{"compound": "rhombohedral Ac3NpRb3S8", "space_group": "R-3m, No. 166", "method": "r²SCAN+rVV10", "effective hole mass parallel to the ab plane [m₀]": 1.5, "effective mass of holes in the c direction [m₀]": 13}
{"compound": "BiGaTeO6", "space_group": "P312", "method": "r²SCAN", "effective hole mass parallel to the ab plane [m₀]": 0.80, "effective mass of holes in the c direction [m₀]": 0.50}
{"compound": "monoclinic AlF3H6N2", "space_group": "C2/m, No. 12", "method": "r²SCAN+rVV10", "hole effective mass m_h* at 3° from the (100) normal [m₀]": 0.72, "hole effective mass at 3° from the c axis [m₀]": 3.0, "m_h* along b [m₀]": 3.1}
{"compound": "monoclinic ordered Rb0.4Na0.6H", "space_group": "C2/m, No. 12", "method": "r²SCAN", "hole effective mass at 3° from the c axis [m₀]": 2.1, "m_h* along b [m₀]": 3.5, "hole effective mass m_h* at 3° from the (100) normal [m₀]": 7.3}
{"compound": "trigonal BiBr6HgK", "space_group": "P312, No. 149", "method": "r²SCAN+rVV10", "effective hole mass parallel to the ab plane [m₀]": 7.6, "effective mass of holes in the c direction [m₀]": 2.8}
{"compound": "monoclinic Na2NpS4Sc", "space_group": "P2/m, No. 10", "method": "r²SCAN", "m_h* along b [m₀]": 0.25, "effective mass of holes at 7° to the a-axis [m₀]": 15}
{"compound": "monoclinic AcKO3Pb", "space_group": "P21/m, No. 11", "method": "r²SCAN+rVV10", "hole effective mass along [10−1] [m₀]": 1.6, "m_h* along b [m₀]": 3.8, "hole effective mass along a direction 13° from [101] [m₀]": 4.5}
{"compound": "orthorhombic F6KNaSi", "space_group": "Pnma, No. 62", "method": "r²SCAN", "m_h* along b [m₀]": 6.3, "hole effective mass along the a axis [m₀]": 30}
{"compound": "Ba3InSb3", "space_group": "Pnma", "method": "r²SCAN+rVV10", "m_h* along b [m₀]": 0.23, "effective mass of holes in the c direction [m₀]": 0.70, "hole effective mass along the a axis [m₀]": 1.1}
{"compound": "tetragonal Ba2MoO6Th", "space_group": "I4/m, No. 87", "method": "r²SCAN+U", "effective hole mass parallel to the ab plane [m₀]": 8.3, "effective mass of holes in the c direction [m₀]": 9.6}
{"compound": "triclinic BiF5Ge", "space_group": "P1, No. 1", "method": "r²SCAN", "hole effective mass along a direction 15° from [111] [m₀]": 3.4, "hole effective mass along a direction 13° from [1−11] [m₀]": 5.0, "hole effective mass along a direction 20° from [10−1] [m₀]": 15}
{"compound": "LaRuSbO6", "space_group": "P312", "method": "r²SCAN", "effective hole mass parallel to the ab plane [m₀]": 2.4}